First-principles data

* the gas-phase dissociative electron attachment e⁻ + AlBrI → AlI + Br⁻: PBE0-D3(BJ)//ωB97X-D3(BJ) (remark: not checked against measurements) thermochemical threshold energy at 0 K -0.70 eV
* a-InGaZnO (In:Ga:Zn = 5:1:3), O atom (bonded to 1 Ga and 2 Zn; 2.45 Å from the defect) at interstitial H (charge +1; as a hydroxyl; nearest metals Zn at 2.6 Å, In at 2.8 Å, Zn at 2.8 Å, In at 2.9 Å and Ga at 3.0 Å): r²SCAN (remark: not checked against measurements; a learned potential made the glass; includes a lasting rearrangement of the glass; without the cell's charged background, about 0.2 eV higher per unit of positive charge; with the core hole its sign may differ) initial-state O 1s binding-energy shift (relative to its element's mean in the defect-free film) 0.00 eV, initial-state O 1s binding-energy shift (relative to the same atom without the defect) 0.14 eV
* Al(CH3)Cl2 adsorbate on Cu(111): RPBE//rev-vdW-DF2 (remark: the same calculation in rev-vdW-DF2 missed its lab check) adsorption energy (negative if bound) -0.15 eV, formation energy (against Al(s), CH4(g), HCl(g) and H2(g)) -1.57 eV
* aqueous cleavage of the Si-N bond of SiH(NH2)2-NHSiH3 (a cluster model of hydrogen-rich nitride or polysilazane) by F⁻, associative pathway, 3 additional explicit waters, etchant concentration 1 mol/L: DLPNO-CCSD(T)/CBS//B3LYP-D4 plus ωB97M-V/SMD solvation (remark: this method missed its lab check) Gibbs energy of the product complex relative to the separated reactants (25 °C) 6.2 kJ/mol
* elementary step cyclo[C(CHCH)CHCHCHCHCH]* → cyclo[C(CHCH)CCHCHCHCH]* + H* on the Ru(10-15) surface: RPBE//rev-vdW-DF2 activation barrier from the adsorbed reactant 0.96 eV
* glassy InGaZnO4, 24 In atoms, quenched structure 5, no defects: r²SCAN (remark: not checked against measurements; a learned potential made the glass) standard deviation over atoms of the initial-state In 1s shift 0.21 eV, lowest initial-state In 1s binding-energy shift (relative to their mean) -0.41 eV, highest initial-state In 1s binding-energy shift (relative to their mean) 0.41 eV
* a-SiO2 with Si-CH3 species at an areal density of 4.1 nm⁻², etch step (*O)2Si(CH3)2 + H2O(g) → (*O)2Si(CH3)(OH) + CH4(g) (H2O replacing CH3), Si center, neighbors before reaction O (1.64 Å), O (1.65 Å), C (1.84 Å) and C (1.85 Å), scission of the 1.85 Å bond, 1.45 nm² cell: HSE06-D3(BJ)//r2SCAN+rVV10 (remark: may include the release of crowding strain; one patch of a glass that a learned potential made; one site of one small amorphous model) calculated gap of the thin slab with its surface states (after the step, with any gaseous product gone) 7.33 eV, highest occupied level of the slab (after the step, with any gaseous product gone, relative to vacuum) -8.50 eV, lowest unoccupied level of the slab (after the step, with any gaseous product gone, relative to vacuum) -1.18 eV
* gas-phase reaction NbCl5(SMe2) → NbCl5 + Me2S: ωB97M-V//PBE0-D3(BJ) (remark: not checked against measurements) bond dissociation enthalpy at 298 K 83.5 kJ/mol, Gibbs energy of reaction at 298 K and 1 bar 35 kJ/mol, Gibbs energy of reaction at 500 K and 1 bar 2 kJ/mol, Gibbs energy of reaction at 700 K and 1 bar -30 kJ/mol
* gaseous SeH(iPr), name: hydrido(isopropyl)selenium: B2GP-PLYP-D3(BJ)//ωB97X-D3(BJ) (remark: not checked against measurements; not a one-electron transition, so may not be a spectrum's first strong band; the ion is at best metastable) anion vertical detachment energy (the anion is in loosely held pieces) 2.23 eV
* AlN in the layered hexagonal phase, with the layers constrained to be flat, εxx = εyy = 0% referred to the wurtzite phase's (0001) plane: HSE06 on r2SCAN+rVV10 geometries (remark: not checked against measurements) energy relative to the wurtzite film 431.1 meV per formula unit
* glassy Ga2O3, O atom (bonded to 3 Ga; 2.63 Å from the defect) at interstitial H (charge +1; as a hydroxyl; nearest metals Ga at 2.4 Å, Ga at 2.5 Å, Ga at 2.7 Å, Ga at 3.1 Å and Ga at 3.3 Å): HSE06 on r2SCAN geometries (remark: such values missed their lab check; a learned potential made the glass; includes a lasting rearrangement of the glass) quadrupole coupling C_Q of ¹⁷O 5.79 MHz
* beta-silicon nitride (space group P63/m, #176), carbon substituting for silicon (C_Si), charge -2, C1 symmetry, local vibrational mode: the 2nd highest of 2 found about its light atoms, in a phonon gap: RPBE at r2SCAN's lattice (remark: its lab check passed, but had no case like this; the defect has a further local mode, which wasn't calculated; may lie within the host's longitudinal optical band) harmonic wavenumber 759 cm-1